Computed values

An In atom (bonded to 6 O; to 5 O without the defect; 3.03 Å from the defect) at interstitial H (charge -1; as a hydroxyl; nearest metals In at 2.4 Å, In at 2.6 Å, In at 2.6 Å, Ga at 2.7 Å and In at 3.0 Å) in amorphous In-Ga-Zn oxide (In:Ga:Zn = 5:1:3) was studied in r2SCAN (remark: such values missed their lab check, which had only other elements; a learned potential made the glass; the structure isn't a minimum in HSE06; it may ionize in a larger cell; metals trap two of the electrons, and in HSE06 such forms are almost never as stable as charge +1), where its ¹¹⁵In nuclear quadrupole coupling constant (C_Q) equals 348 MHz and its EFG asymmetry parameter η equals 0.43.

Within transition-state theory on ωB97M-V//r²SCAN+rVV10, the reaction Mo(CO)6 → Mo(CO)5* + CO at a full inhibitor layer of butyl(dimethylamino)dimethylsilane (bound by SiMe2(nBu)(NMe2) + H* → SiC6H15* + C2H7N; 2.7 per nm²), less one molecule per cell, on amorphous Al2O3 with 7.2 OH per nm² (1.11 nm² cell, gas at 10 Pa) (remark: not checked against measurements; one patch of a glass that a learned potential made; the reference layer relaxed to a lower form; the slab has a lower form; with estimated vibrations) is found to have an Arrhenius activation energy Ea with the adsorbed state as initial state, T = 250 °C of 1.64 eV, a log10(k/s⁻¹) from the adsorbed state at 250 °C of -3.5, a log10(k_rev/s⁻¹) at 250 °C of 2.2 and a log10 of the reaction probability per impingement at T = 250 °C of -16.1.

Within transition-state theory on optB88-vdW//r²SCAN+rVV10, the reaction HfCl4 → HfCl3* + Cl* at a full inhibitor layer of N,N-dimethylaniline (bound by PhNMe2 → C8H10N* + ½ H2; 2.0 per nm²), less one molecule per cell, on clean W(110) (1.48 nm² slab cell, gas phase at 10 Pa) (remark: not checked against measurements; from a constrained structure, not a true saddle; with estimated vibrations) is found to have an Arrhenius activation energy Ea with the adsorbed state as initial state, T = 250 °C of 0.35 eV, a log10(k/s⁻¹) from the adsorbed state at 250 °C of 9.7, a log10(k_rev/s⁻¹) at 250 °C of 12.8 and a lg(rf / s⁻¹) per site, reverse reaction excluded, T = 250 °C of 4.1.

Within PBE0-D3(BJ), gaseous WF3 is found to have a d(W-F), centre to ligand of 1.859 Å, an intrinsic atomic orbital charge on the central W of 1.49 e and a QTAIM charge on the central W of 2.00 e.

loss of one I atom from adsorbed SiI4 to the surface, forming SiI3* and I*, on Si-terminated NiSi2(111) was studied in harmonic transition-state theory on RPBE//rev-vdW-DF2, where its base-10 logarithm of the per-site reverse rate constant in s⁻¹ at 300 °C and unit coverages equals 2.5 and its log10 γ at 300 °C, γ = reaction probability per gas-surface collision equals -7.5.

Within r²SCAN-D4//ωB97X-D3(BJ), the gas-phase reaction WF6 + SiH3NHSiH3 → W(N(SiH3)2)F5 + HF (second reactant: a molecular model of an imide bridge; surface modeled: silicon nitride) (remark: not checked against measurements) is found to have an activation enthalpy ΔH‡ at 298 K for the singlet pathway from isolated reactants of 99.3 kJ mol⁻¹.

Fluorine trapped by the nitrogen vacancy in Ti2N (#136) (F coordination: 6 Ti, incl. E_f(V_N) vs. elemental N, F source: HF, H2 released) was studied in PBEsol on rescaled r²SCAN geometries (remark: not checked against measurements), where its energy of solution ΔE_sol (ZPE not included) equals 4.05 eV and its solution energy E_sol with r²SCAN ZPE equals 4.00 eV.

CoCp(CO)2 adsorbed on hydroxylated monoclinic ZrO2(-111), with 4.5 bridging OH per nm² (0.75 intact molecules per nm²) was studied in rev-vdW-DF2//r²SCAN+rVV10 (remark: not checked against measurements), where its binding energy to the surface (negative if bound) equals -0.71 eV.

CH3C(O)NCH2* + O* -> CH3C(O)NCH* + OH* on Ru (0001) was studied in RPBE//rev-vdW-DF2, where its ΔE‡ from the separately adsorbed reactants equals 1.68 eV.

the aqueous species Ru(C7H3NO4)(H2O)3⁺ (distorted octahedral, doublet, ligand bound by 2 carboxyl O and 1 ring N; ligand, in any protonation state: dipicolinate) was studied in ωB97M-V/SMD//B3LYP-D4 with no outer waters, where its HOMO eigenvalue equals -9.559 eV, its E(LUMO) (may correspond to a diffuse state) equals -1.241 eV, its continuum-model energy of solvation equals -409.7 kJ mol⁻¹ and its total dipole moment (COM origin) equals 7.29 D.

Within RPBE//r²SCAN+rVV10, the etch step CH3Cl(g) → CH3 (on 1 N) + Cl (on 1 Si) (CH3Cl breaking its C-Cl bond) on bare β-Si3N4(0001) (1.50 nm² cell) (remark: not checked against measurements; the surface is metastable, as it has a lower form) is found to have an intrinsic activation energy (relative to the adsorbed reactant) of 1.16 eV, an energy of the TS referenced to the separated reactants of 0.82 eV and a reverse barrier of 2.56 eV.

Randomly distributed substitutional O on N sites in Mo2N (#141) (mean over directions with stationary atoms, defect-to-lattice-site ratio 6.2:100, or 19% of the nitrogen positions) was studied in PBEsol + Kubo-Greenwood (remark: not checked against measurements; the perfect host distorts too; even the perfect host changes shape in PBEsol, so it may not keep this structure), where its ρ0 equals 50.2 μΩ cm and its concentration-normalised residual resistivity of the defects equals 8.0 μΩ cm per % of sites.